Computed values

| Compound | Symmetry | Case | Theory | Remark | Result |
|---|---|---|---|---|---|
| β-Si₃N₄ | P6₃/m | S-for-N substitution (SN), 3-coordinate N site, mean N–Si bond length 1.74 Å, spin-only moments 1 μB (charge -2) and 0 μB (charge -3), charge -2 in a higher-lying local minimum | DD-r2SCAN | it has rearranged away from the named sites; one charge is never the lowest (negative U); a lower electronic state was found; such values missed their lab check | reorganization energy in charge state -2, from the optimized geometry of charge state -3 1.25 eV; S (q = -2, from the q = -3 geometry) 36; effective phonon energy ħΩ in charge state -2, along the -2/-3 configuration coordinate 30 meV; reorganization energy in charge state -3, from the optimized geometry of charge state -2 1.47 eV; S (q = -3, from the q = -2 geometry) 45; effective phonon energy ħΩ in charge state -3, along the -2/-3 configuration coordinate 29 meV |
| monoclinic ZrO2 | P21/c | Os on Zr's site, net spin 1 μB at charge +3 and 2 μB at charge +2 | HISS | such values missed their lab check | reorganization energy in charge state +3, from the optimized geometry of charge state +2 0.93 eV; S (q = +3, from the q = +2 geometry) 20; effective phonon energy ħΩ in charge state +3, along the +3/+2 configuration coordinate 39 meV; reorganization energy in charge state +2, from the optimized geometry of charge state +3 1.01 eV; S (q = +2, from the q = +3 geometry) 22; effective phonon energy ħΩ in charge state +2, along the +3/+2 configuration coordinate 39 meV |
| alpha-quartz SiO2 | P3221 | Ge on Si's site, net spin 0 μB at charge 0 and 1 μB at charge -1 | r2SCAN meta-GGA | the same atoms are lower as another defect; from an extrapolated curve; such values missed their lab check | reorganization energy in charge state -1, from the optimized geometry of charge state 0 2.61 eV |
| diamond cubic Si | Fd-3m | substitutional Rh dopant (RhSi), spin state with total moment 1 μB for defect charge 0 and 0 μB for defect charge -1 | r2SCAN meta-GGA | such values missed their lab check | reorganization energy in charge state 0, from the optimized geometry of charge state -1 0.16 eV; S (q = 0, from the q = -1 geometry) 9.9; effective phonon energy ħΩ in charge state 0, along the 0/-1 configuration coordinate 17 meV; reorganization energy in charge state -1, from the optimized geometry of charge state 0 0.15 eV; S (q = -1, from the q = 0 geometry) 8.8; effective phonon energy ħΩ in charge state -1, along the 0/-1 configuration coordinate 17 meV |